protolytic equilibrium [Hf(C$_{2}$H$_{3}$O$_{2}$)(OH)$_{3}$(H$_{2}$O)$_{3}$] ⇌ H⁺ + [Hf(C$_{2}$H$_{3}$O$_{2}$)(OH)$_{4}$(H$_{2}$O)]⁻ + H$_{2}$O in aqueous medium, ligand, in any protonation state: acetate / ωB97M-V/SMD//B3LYP-D4 with 12 explicit outer waters (remark: this method missed its lab check; the method's mean absolute error on like measurements is 1.6 log units) / negative base-10 logarithm of the acid dissociation constant at 25 °C 6.6 / standard Gibbs energy of reaction (Δ$_{r}$G°) at 25 °C 37.8 kJ/mol
the aqueous equilibrium [Sc(OH)2(H2O)4]⁺ ⇌ [Sc(OH)3(H2O)3] + H⁺ / DLPNO-CCSD(T)/CBS//B3LYP-D4 plus ωB97M-V/SMD solvation with no outer waters and a literature proton hydration energy (remark: the same calculation in ωB97M-V/SMD missed its lab check; the method's mean absolute error on like measurements is 4.4 log units; a structure keeps a stray imaginary mode) / negative base-10 logarithm of the acid dissociation constant at 25 °C 8.6
the aqueous equilibrium [Co(H2PO4)(H2O)5]²⁺ ⇌ [Co(HPO4)(H2O)5]⁺ + H⁺, ligand, in any protonation state: phosphate / r2SCAN-D4/SMD//B3LYP-D4 with 12 explicit outer waters (remark: the same calculation in ωB97M-V/SMD missed its lab check; the method's mean absolute error on like measurements is 2.6 log units; a structure keeps a stray imaginary mode) / negative base-10 logarithm of the acid dissociation constant at 25 °C -2.3
acid dissociation [Pd(OH)$_{2}$(H$_{2}$O)$_{2}$] ⇌ [Pd(OH)$_{3}$(H$_{2}$O)]⁻ + H⁺ in water / r2SCAN-D4/SMD//B3LYP-D4 with no outer waters and a literature proton hydration energy (remark: the same calculation in ωB97M-V/SMD missed its lab check; the method's mean absolute error on like measurements is 4.0 log units) / negative base-10 logarithm of the acid dissociation constant at 25 °C 9.9
dissociation equilibrium [Zr(OH)$_{2}$(H$_{2}$O)$_{6}$]²⁺ ⇄ H⁺ + [Zr(OH)$_{3}$(H$_{2}$O)$_{3}$]⁺ + 2 H$_{2}$O in aqueous medium / r2SCAN-D4/SMD//B3LYP-D4 with 12 explicit outer waters (remark: the same calculation in ωB97M-V/SMD missed its lab check; the method's mean absolute error on like measurements is 2.6 log units) / negative base-10 logarithm of the acid dissociation constant at 25 °C 0.8
the aqueous equilibrium [MoF(OH)3(H2O)2] ⇌ [MoF(OH)4(H2O)]⁻ + H⁺ / ωB97M-V/SMD//B3LYP-D4 with no outer waters and a literature proton hydration energy (remark: this method missed its lab check; the method's mean absolute error on like measurements is 4.1 log units) / negative base-10 logarithm of the acid dissociation constant at 25 °C 5.9 / standard Gibbs energy of reaction (Δ$_{r}$G°) at 25 °C 33.5 kJ/mol
acid dissociation equilibrium HNO$_{2}$ ⇌ H⁺ + NO$_{2}$⁻ in aqueous solution, ligand, in any protonation state: nitrite / ωB97M-V/SMD//B3LYP-D4 with 12 explicit outer waters (remark: the method's mean absolute error on like measurements is 1.1 log units) / negative base-10 logarithm of the acid dissociation constant at 25 °C 1.8 / standard Gibbs energy of reaction (Δ$_{r}$G°) at 25 °C 10.3 kJ/mol
acid dissociation [Ti(C$_{2}$H$_{4}$NO$_{2}$)(OH)$_{3}$(H$_{2}$O)] ⇌ [TiO(C$_{2}$H$_{4}$NO$_{2}$)(OH)$_{2}$(H$_{2}$O)]⁻ + H⁺ in water, ligand, in any protonation state: glycinate / DLPNO-CCSD(T)/CBS//B3LYP-D4 plus ωB97M-V/SMD solvation with no outer waters and a literature proton hydration energy (remark: the same calculation in ωB97M-V/SMD missed its lab check; the method's mean absolute error on like measurements is 4.4 log units) / negative base-10 logarithm of the acid dissociation constant at 25 °C 3.8
dissociation of [Ga(H$_{2}$O)$_{6}$]³⁺ into [Ga(OH)(H$_{2}$O)$_{5}$]²⁺ and H⁺ in water / LC-ωPBE-D3(BJ)/SMD//B3LYP-D4 with no outer waters and a literature proton hydration energy (remark: the same calculation in ωB97M-V/SMD missed its lab check; the method's mean absolute error on like measurements is 4.1 log units) / negative base-10 logarithm of the acid dissociation constant at 25 °C -1.8
aqueous deprotonation reaction [Ru(NO$_{3}$)(H$_{2}$O)$_{5}$]⁺ → [Ru(NO$_{3}$)(OH)(H$_{2}$O)$_{4}$] + H⁺, ligand, in any protonation state: nitrate / PBE0-D3(BJ)/SMD//B3LYP-D4 with 12 explicit outer waters (remark: the same calculation in ωB97M-V/SMD missed its lab check; the method's mean absolute error on like measurements is 2.2 log units) / negative base-10 logarithm of the acid dissociation constant at 25 °C 8.8
loss of H⁺ from [RuF2(H2O)4]⁺ to give [RuF2(OH)(H2O)3] in water / LC-ωPBE-D3(BJ)/SMD//B3LYP-D4 with no outer waters and a literature proton hydration energy (remark: the same calculation in ωB97M-V/SMD missed its lab check; the method's mean absolute error on like measurements is 4.1 log units) / negative base-10 logarithm of the acid dissociation constant at 25 °C 4.8
the aqueous equilibrium [In(C3H4N2)(H2O)5]³⁺ ⇌ [In(C3H4N2)(OH)(H2O)4]²⁺ + H⁺, ligand, in any protonation state: imidazole / r2SCAN-D4/SMD//B3LYP-D4 with no outer waters and a literature proton hydration energy (remark: the same calculation in ωB97M-V/SMD missed its lab check; the method's mean absolute error on like measurements is 4.0 log units) / negative base-10 logarithm of the acid dissociation constant at 25 °C 0.1
loss of H⁺ and H$_{2}$O from [CdF(H$_{2}$O)$_{5}$]⁺ to give [CdF(OH)(H$_{2}$O)$_{3}$] in water / ωB97M-V/SMD//B3LYP-D4 with 12 explicit outer waters (remark: this method missed its lab check; the method's mean absolute error on like measurements is 1.6 log units) / negative base-10 logarithm of the acid dissociation constant at 25 °C 11.4 / standard Gibbs energy of reaction (Δ$_{r}$G°) at 25 °C 64.8 kJ/mol
the aqueous equilibrium [BiF2(H2O)5]⁺ ⇌ [BiF2(OH)(H2O)2] + 2 H2O + H⁺ / ωB97M-V/SMD//B3LYP-D4 with no outer waters and a literature proton hydration energy (remark: this method missed its lab check; the method's mean absolute error on like measurements is 4.1 log units) / negative base-10 logarithm of the acid dissociation constant at 25 °C -1.3 / standard Gibbs energy of reaction (Δ$_{r}$G°) at 25 °C -7.7 kJ/mol
dissociation of [Ru(H$_{2}$O)$_{6}$]³⁺ into [Ru(OH)(H$_{2}$O)$_{5}$]²⁺ and H⁺ in water / PBE0-D3(BJ)/SMD//B3LYP-D4 with 12 explicit outer waters (remark: the same calculation in ωB97M-V/SMD missed its lab check; the method's mean absolute error on like measurements is 2.2 log units) / negative base-10 logarithm of the acid dissociation constant at 25 °C -1.1
aqueous deprotonation reaction [Ca(H$_{2}$PO$_{4}$)(H$_{2}$O)$_{7}$]⁺ → [Ca(HPO$_{4}$)(H$_{2}$O)$_{7}$] + H⁺, ligand, in any protonation state: phosphate / LC-ωPBE-D3(BJ)/SMD//B3LYP-D4 with no outer waters and a literature proton hydration energy (remark: the same calculation in ωB97M-V/SMD missed its lab check; the method's mean absolute error on like measurements is 4.1 log units) / negative base-10 logarithm of the acid dissociation constant at 25 °C 7.5
the aqueous equilibrium [AsO3(OH)]²⁻ ⇌ [AsO4]³⁻ + H⁺ / r2SCAN-D4/SMD//B3LYP-D4 with no outer waters and a literature proton hydration energy (remark: the same calculation in ωB97M-V/SMD missed its lab check; the method's mean absolute error on like measurements is 4.0 log units) / negative base-10 logarithm of the acid dissociation constant at 25 °C 22.1
protolytic equilibrium [RuO$_{3}$(OH)(H$_{2}$O)] ⇌ H⁺ + [RuO$_{4}$]⁻ + H$_{2}$O in aqueous medium / r2SCAN-D4/SMD//B3LYP-D4 with 12 explicit outer waters (remark: the same calculation in ωB97M-V/SMD missed its lab check; the method's mean absolute error on like measurements is 2.6 log units; spin-contaminated) / negative base-10 logarithm of the acid dissociation constant at 25 °C -1.2
acid dissociation [SeO$_{2}$(OH)$_{2}$] ⇌ [SeO$_{3}$(OH)]⁻ + H⁺ in water / PBE0-D3(BJ)/SMD//B3LYP-D4 with no outer waters and a literature proton hydration energy (remark: the same calculation in ωB97M-V/SMD missed its lab check; the method's mean absolute error on like measurements is 4.1 log units) / negative base-10 logarithm of the acid dissociation constant at 25 °C -4.6
the aqueous equilibrium [WO2(C4H4O6)(OH)]⁻ + H2O ⇌ [WO2(C4H3O6)(OH)(H2O)]²⁻ + H⁺, ligand, in any protonation state: L-tartrate / r2SCAN-D4/SMD//B3LYP-D4 with no outer waters and a literature proton hydration energy (remark: the same calculation in ωB97M-V/SMD missed its lab check; the method's mean absolute error on like measurements is 4.0 log units) / negative base-10 logarithm of the acid dissociation constant at 25 °C 2.5
the aqueous equilibrium [Pt(NH3)2(H2O)2]²⁺ ⇌ [Pt(NH3)2(OH)(H2O)]⁺ + H⁺ / DLPNO-CCSD(T)/CBS//B3LYP-D4 plus ωB97M-V/SMD solvation with no outer waters and a literature proton hydration energy (remark: the same calculation in ωB97M-V/SMD missed its lab check; the method's mean absolute error on like measurements is 4.4 log units) / negative base-10 logarithm of the acid dissociation constant at 25 °C 2.5
loss of H⁺ from [MoO$_{2}$Cl$_{2}$(OH)(H$_{2}$O)]⁻ to give [MoO$_{3}$Cl$_{2}$(H$_{2}$O)]²⁻ in aqueous solution / r2SCAN-D4/SMD//B3LYP-D4 with no outer waters and a literature proton hydration energy (remark: the same calculation in ωB97M-V/SMD missed its lab check; the method's mean absolute error on like measurements is 4.0 log units) / negative base-10 logarithm of the acid dissociation constant at 25 °C 6.6
acid dissociation [Cu(C$_{3}$H$_{4}$N$_{2}$)(H$_{2}$O)$_{4}$]²⁺ ⇌ [Cu(C$_{3}$H$_{4}$N$_{2}$)(OH)(H$_{2}$O)$_{3}$]⁺ + H⁺ in water, ligand, in any protonation state: imidazole / r2SCAN-D4/SMD//B3LYP-D4 with 12 explicit outer waters (remark: the same calculation in ωB97M-V/SMD missed its lab check; the method's mean absolute error on like measurements is 2.6 log units) / negative base-10 logarithm of the acid dissociation constant at 25 °C 3.5
the aqueous equilibrium [Zn(OH)(H2O)5]⁺ ⇌ [Zn(OH)2(H2O)3] + H2O + H⁺ / r2SCAN-D4/SMD//B3LYP-D4 with no outer waters and a literature proton hydration energy (remark: the same calculation in ωB97M-V/SMD missed its lab check; the method's mean absolute error on like measurements is 4.0 log units) / negative base-10 logarithm of the acid dissociation constant at 25 °C 9.0
dissociation of [Ga(NH$_{3}$)$_{3}$(H$_{2}$O)$_{3}$]³⁺ into [Ga(NH$_{3}$)$_{3}$(OH)(H$_{2}$O)$_{2}$]²⁺ and H⁺ in water / r2SCAN-D4/SMD//B3LYP-D4 with no outer waters and a literature proton hydration energy (remark: the same calculation in ωB97M-V/SMD missed its lab check; the method's mean absolute error on like measurements is 4.0 log units) / negative base-10 logarithm of the acid dissociation constant at 25 °C -0.7
the aqueous equilibrium [Ce(HO2)2(H2O)5]⁺ ⇌ [Ce(HO2)2(OH)(H2O)4] + H⁺, ligand, in any protonation state: peroxide / LC-ωPBE-D3(BJ)/SMD//B3LYP-D4 with no outer waters and a literature proton hydration energy (remark: the same calculation in ωB97M-V/SMD missed its lab check; the method's mean absolute error on like measurements is 4.1 log units) / negative base-10 logarithm of the acid dissociation constant at 25 °C 16.4
acid dissociation [Sn(OH)$_{2}$(H$_{2}$O)] ⇌ [Sn(OH)$_{3}$]⁻ + H⁺ in water / PBE0-D3(BJ)/SMD//B3LYP-D4 with 12 explicit outer waters (remark: the same calculation in ωB97M-V/SMD missed its lab check; the method's mean absolute error on like measurements is 2.2 log units) / negative base-10 logarithm of the acid dissociation constant at 25 °C 5.9
dissociation of aqueous [CeF3(H2O)3] into H⁺ and [CeF3(OH)(H2O)2]⁻ / ωB97M-V/SMD//B3LYP-D4 with 12 explicit outer waters (remark: this method missed its lab check; the method's mean absolute error on like measurements is 1.6 log units) / negative base-10 logarithm of the acid dissociation constant at 25 °C 12.7 / standard Gibbs energy of reaction (Δ$_{r}$G°) at 25 °C 72.6 kJ/mol
deprotonation of C$_{3}$H$_{8}$NO$_{2}$⁺ to C$_{3}$H$_{7}$NO$_{2}$ and H⁺ in aqueous solution, ligand, in any protonation state: L-alaninate / r2SCAN-D4/SMD//B3LYP-D4 with no outer waters and a literature proton hydration energy (remark: the same calculation in ωB97M-V/SMD missed its lab check; the method's mean absolute error on like measurements is 3.4 log units) / negative base-10 logarithm of the acid dissociation constant at 25 °C 2.3
the aqueous equilibrium [Ni(CH2N5)(H2O)5]⁺ ⇌ [Ni(CH2N5)(OH)(H2O)4] + H⁺, ligand, in any protonation state: 5-aminotetrazolate / PBE0-D3(BJ)/SMD//B3LYP-D4 with no outer waters and a literature proton hydration energy (remark: the same calculation in ωB97M-V/SMD missed its lab check; the method's mean absolute error on like measurements is 4.1 log units) / negative base-10 logarithm of the acid dissociation constant at 25 °C 13.3
acid dissociation [Ru(C$_{3}$H$_{4}$N$_{2}$)(H$_{2}$O)$_{5}$]²⁺ ⇌ [Ru(C$_{3}$H$_{4}$N$_{2}$)(OH)(H$_{2}$O)$_{4}$]⁺ + H⁺ in water, ligand, in any protonation state: imidazole / r2SCAN-D4/SMD//B3LYP-D4 with no outer waters and a literature proton hydration energy (remark: the same calculation in ωB97M-V/SMD missed its lab check; the method's mean absolute error on like measurements is 4.0 log units) / negative base-10 logarithm of the acid dissociation constant at 25 °C 8.8
loss of H⁺ and H$_{2}$O from [Ru(C$_{4}$H$_{4}$O$_{6}$)(H$_{2}$O)$_{4}$]⁺ to give [Ru(C$_{4}$H$_{3}$O$_{6}$)(H$_{2}$O)$_{3}$] in water, ligand, in any protonation state: L-tartrate / ωB97M-V/SMD//B3LYP-D4 with no outer waters and a literature proton hydration energy (remark: this method missed its lab check; the method's mean absolute error on like measurements is 4.1 log units) / negative base-10 logarithm of the acid dissociation constant at 25 °C -4.3 / standard Gibbs energy of reaction (Δ$_{r}$G°) at 25 °C -24.5 kJ/mol